Calculated properties

We ran r2SCAN ΔSCF on r2SCAN+rVV10 geometries on a surface Ru atom (bonded to 6 Al and 4 Ru, and to N of the adsorbate; 0.2 Å above the adsorbate-free surface's top heavy atom; one of 2 alike) beside intact adsorbed Zr(NMe2)4 on clean RuAl(110) surface (adsorption density 1.00 nm⁻²) (remark: its lab check passed, but had no case like this; its calibration, in a metal, may not carry over) and found that its core-level Ru 3d5/2 binding energy (from the Fermi level, calibrated to one measured line) is 278.99 eV.

We ran r2SCAN ΔSCF on r2SCAN+rVV10 geometries on a surface Ru atom (bonded to 9 Ru, and to Cl of the adsorbate; level with the adsorbate-free surface's top heavy atom; one of 3 alike) beside the adsorbed product of the step MoO2Cl2 → MoO2Cl* + Cl* on clean Ru(0001) surface (adsorption density 0.99 nm⁻²) (remark: its lab check passed, but had no case like this; the product may have lower forms) and found that its core-level Ru 3d5/2 binding energy (from the Fermi level, calibrated to one measured line) is 279.72 eV, its core-level Ru 3d5/2 binding-energy shift (relative to the substrate's own line) is -0.27 eV, its initial-state part of the Ru 3d5/2 shift (relative to the substrate's own line) is -0.22 eV and its final-state (screening) part of the Ru 3d5/2 shift (relative to the substrate's own line) is -0.05 eV.